Simulation summary

mBJ gives orthorhombic SrCaTiO₄ (Cmcm) (remark: doubtful) a m_e* of 0.81 m_0.
TASK predicts that monoclinic YLuH₂O₂S₂ (Pm) has a reciprocal of the direction-averaged inverse hole effective mass of 1.047 m_0 and a median optical transition energy of 8.565 eV.
MACE-MPA-0 (machine-learned potential) gives B4NPAs2 (P-4m2) (remark: doubtful: it relaxed to a cell whose proportions differ from the given one's by over 8%) a heat of formation of -0.03 eV/atom.
GGA-PBEsol predicts that tetragonal CdPtPd₂ (P4/mmm) has a Debye temperature Θ_D from the average sound velocity of 250.1 K.